the pre-reactive complex for the protonolysis reaction BCl3 + HCOOH → BCl2OCHO + HCl in the gas phase (calculated as a singlet) was studied in PW6B95-D3(BJ)//ωB97X-D3(BJ) (remark: not checked against measurements), where its ΔH(298 K) relative to separated reactants equals -34.8 kJ mol⁻¹. Within PW6B95-D3(BJ)//ωB97X-D3(BJ), the product complex (PC) for the abstraction AlF3(g) + H(g) → AlF2(g) + HF(g) (spin-1/2 state) (remark: not checked against measurements) is found to have a ΔH(298 K) relative to separated reactants of 35.9 kJ mol⁻¹.